| Formula | Symmetry | Functional | Remark | Average electron effective mass [m_e] |
|---|---|---|---|---|
| SrLiAs | P6_3/mmc | r2SCAN+rVV10 | - | 0.42 |
| FrCuS | Cmcm | r2SCAN+rVV10 | - | 0.39 |
| KRb3Pd2O4 | Cm | DFT (r2SCAN) | - | 2.32 |
| BaMg2Sb2O8 | R-3 | N12 | - | 0.43 |
| HfZr2SSe5 | Cm | r2SCAN+D3(BJ) | doubtful | 0.54 |
| Ba2CaZn3O3S3 | R3 | r2SCAN+D3(BJ)-ATM | - | 0.27 |
| AlSnTe3 | P-31m | r2SCAN+rVV10 | doubtful | 0.11 |
| CsRbAgCl7 | I-4m2 | DFT (r2SCAN) | - | 0.51 |
| LuNbO4 | P4/nbm | mBEEF | - | 3.51 |
| MgY2SnO6 | R-3 | hybrid DFT (HSE06) | - | 0.43 |
| Na2SrBiF | P4/mmm | DFT (r2SCAN) | - | 0.12 |
| NaLiSrBr4 | Cm | optB88-vdW | - | 0.34 |
| GaAlSb2 | I-42d | DFT (PBEsol) | doubtful | 0.05 |
| BaSrAu4O4 | I-4m2 | DFT-LDA | - | 0.12 |
| In3Ga2As4P | Cm | hybrid DFT (HSE06) | - | 0.05 |
| Cs2Pb2I3Cl2Br | Amm2 | DFT (r2SCAN) | - | 0.21 |
| Cs2CoS2F | P-3m1 | DFT (PBEsol) | - | 0.93 |
| Mg5ZnS2Te4 | Cm | rMGGAC | - | 0.29 |
| Pb6HgSe3Te4 | R3m | DFT (PBEsol) | doubtful: the gap is so narrow that the bands may be inverted | 0.59 |
| MgCdGe2P3As | P1 | vdW-DF3-opt1 | - | 0.09 |
| Pb4S2SeTe | R3m | DFT (PBEsol) | doubtful | 0.12 |
| BaCaCdP2 | Cmc2_1 | mBEEF | - | 0.40 |
| Li2NbPO6 | R-3 | optPBE-vdW | - | 1.52 |
| In2SeS | R3m | SCAN+rVV10 | - | 0.30 |